{"compound": "PdPrSb", "space_group": "P6₃/mmc", "method": "r2SCAN, with independent particles", "film extinction coefficient at 365 nm": 2.27, "n (film, λ = 365 nm)": 2.79}
{"compound": "In₂TiZr₉", "space_group": "P4/mmm", "method": "linear response in r2SCAN", "λ_ep": 0.69}
{"compound": "CdMgSeS", "space_group": "P3m1", "method": "r2SCAN+rVV10", "ΔH_f [eV atom⁻¹]": -1.1}
{"compound": "Ge₃As₂Te₆", "space_group": "R3̄m", "method": "HSE", "calculated minimum direct band gap [eV]": 0.54}